Computed values

Compound, Symmetry, Functional, Mean atomic volume [Å³ per atom]
monoclinic Sc2AgP2O, No. 12, r2SCAN+D3(BJ)-ATM, 16.1
tetragonal ordered InAs0.6Sb0.4, No. 119, r2SCAN, 31.1